First-principles data

Calculations on an isolated sheet of S₂Ti with LDA yield a density of states within about 0.2 eV of the Fermi level of 0.249 states/eV per atom.
With r²SCAN, we obtain for BaO₆Ti₂Zr (P4/mmm) a density of states within about 0.2 eV of the Fermi level of 0.495 states/eV per atom.
With SCAN+rVV10, we obtain for NbTaTe₄ (R3m) a density of states within about 0.2 eV of the Fermi level of 0.695 states/eV per atom.
With GGA-PBEsol, we obtain for In4AlP2Sb3 (C2) a density of states within about 0.2 eV of the Fermi level of 0.406 states/eV per atom.